Calculated properties

ZnTe (space group P6422)
functional: hybrid DFT (HSE06)
lattice constant a: 4.313 Å
c-axis length: 9.730 Å
crystal density: 6.133 g/cc
average nearest-neighbor distance ⟨d_NN⟩: 2.698 Å
smallest first-neighbour distance of zinc: 2.698 Å
longest Zn–neighbour distance in the first coordination sphere: 2.698 Å
measured: ZnTe (zincblende, F-43m): density = 5.64 g/cm³